Calculated properties

| Crystal | Space group | System | Functional | Remark | Result |
|---|---|---|---|---|---|
| BaY2MgO5 | No. 71 | - | r2SCAN | - | largest principal value of the r2SCAN BTE lattice thermal conductivity tensor at 300 K 4.70 W/m·K |
| GaAl4Sb5 | No. 82 | temperature: 900, bands: hse06, carriers: holes, doping: 19 | AMSET without the carriers' screening of phonons (r²SCAN's bands fitted to HSE06's, with spin-orbit coupling) | - | hole mobility at 900 K (AMSET) 108 cm² V⁻¹ s⁻¹; AMSET hole mobility along the second-best axis at 900 K 111 cm² V⁻¹ s⁻¹; relative contribution of polar optical phonons to hole scattering in the pure crystal at 900 K 80 %; hole POP scattering rate at 900 K (undoped crystal) 31.1 per ps; AMSET carrier mobility at a p-type doping level of 10¹⁹ cm⁻³ and T = 900 K 77 cm² V⁻¹ s⁻¹; AMSET electrical conductivity at 900 K for a hole concentration of 10¹⁹ cm⁻³ 124 S/cm |
| Fe6GaTi5O18 | No. 1 | - | r²SCAN+U | - | magnetic moment 0.50 μ_B/atom |
| TlSbO3 | No. 148 | - | G0W0 with the Bethe-Salpeter equation (from r²SCAN) | - | lowest direct excitonic transition energy from G₀W₀ and the Bethe–Salpeter equation 3.89 eV; computed binding energy of the exciton associated with the optical gap 0.43 eV |
| LiCuV2O6 | No. 146 | - | r²SCAN+U | - | volume 9.8 A^3/atom |
| SrAg2O2 | I41/amd | - | r2SCAN | - | volume 16.7 A^3/atom |
| Zr3Ni4Ge4 | No. 71 | - | r2SCAN | - | ρ_calc 8.06 g/cc; energy above the convex hull of competing phases -11 meV/atom; E_coh 5.41 eV/atom; density of states at the Fermi energy 0.28 per eV per atom |
| La4Te3S (310) surface | No. 221 | - | r²SCAN+rVV10 | - | specific surface energy 0.74 J/m2 |
| Y2Te2Se | No. 164 | - | HSE06+D3 | - | volume 30.4 A^3/atom |
| Na2Sn2Bi | No. 65 | - | r²SCAN+rVV10 | - | ρ_calc 6.09 g/cc; energy above the convex hull of competing phases 32 meV/atom; E_coh 2.59 eV/atom; density of states at the Fermi energy 0.41 per eV per atom |
| CaAu4Ge2 | C2/m | - | r2SCAN | - | magnetic moment 0.00 μ_B/atom |
| Fe2MnAl | No. 139 | - | r²SCAN, from the optical spectrum | - | Drude plasma frequency 2.37 eV |
| Ho2MnOs3 | No. 166 | - | r2SCAN | - | spectral width of the hyperbolic region 0.00 eV; CIELAB chroma 5; CIELAB L* 83.3; a* value 0.00; CIE 1976 colour parameter b* 5; lowest of the three principal plasma energies 2.57 eV |
| BaSrDy4O8 | No. 26 | - | HSE06 | 4f levels left out | computed lowest direct bandgap 4.90 eV |
| CsHoTe2 | P63/mmc | - | r²SCAN+rVV10 | - | phononic thermal conductivity κph parallel to the crystallographic a axis at 300 K from the BTE at the r2SCAN level 2.28 W/m·K; κL along b at 300 K (r2SCAN, phonon BTE) 2.28 W/m·K; lattice thermal conductivity along the c axis at 300 K (BTE, r2SCAN) 1.56 W/m·K; phonon mean free path at which the normalized cumulative κL reaches 0.5 (BTE with r2SCAN, T = 300 K) 15.8 nm; average lattice thermal conductivity κL at 300 K without isotope scattering (Boltzmann transport equation, r2SCAN) 2.05 W/m·K; four-phonon scattering fraction for heat-carrying modes at 300 K from the Boltzmann transport equation with r2SCAN 8.0 % |
| Ag2GaBO4 | No. 82 | - | strained cells' stresses (r²SCAN) | - | longitudinal modulus CL as entered in AMSET 197 GPa |
| Fe5Ir4 | No. 139 | - | PBEsol | - | largest phonon-limited transport spin polarisation along any direction 0.00 %; abs(mean current spin polarization), e–ph scattering only 0.00 %; phonon-limited resistivity along the most conductive direction at 300 K 48.66 μΩ cm |
| LiSnI3 | Cmc21 | - | HSE06+D3 | with a line 88% as strong at 115 cm⁻¹ | HSE06 frequency of the most intense IR mode 216 cm⁻¹ |
| KCuO | No. 139 | - | r²SCAN+U | - | shear modulus 15 GPa; elastic modulus (E) 40 GPa |
| SrGaGe | No. 194 | - | rev-vdW-DF2 | - | formation energy per atom -0.59 eV/atom |
| TiP-type hafnium phosphide (10-10) surface | - | - | r2SCAN | - | work function φ 4.06 eV |
| Nd3MgO | Pm-3m | - | Meep, on r²SCAN | - | contrast of the reticle's dense line/space pattern 94.8 %; mask's best-focus shift between two pitches 13.5 nm |
| Pd6CuTe | No. 225 | - | r²SCAN, from the optical spectrum | - | Drude plasma frequency 3.76 eV |
| CaSn2O3 | No. 62 | - | AMSET without the carriers' screening of phonons (r²SCAN's bands fitted to HSE06's, with spin-orbit coupling) | - | relative contribution of polar optical phonons to hole scattering in the pure crystal at 600 K 97 %; AMSET p-type PF_best/PF_worst at 600 K and the optimal doping for the best axis 11.9; peak thermoelectric power factor (PF) for holes along the most favorable axis calculated with AMSET at 600 K 5.7 μW/(cm K²); AMSET electrical conductivity at 600 K for a hole concentration of 10¹⁹ cm⁻³ 11 S/cm; AMSET carrier mobility at a p-type doping level of 10¹⁹ cm⁻³ and T = 600 K 7 cm² V⁻¹ s⁻¹ |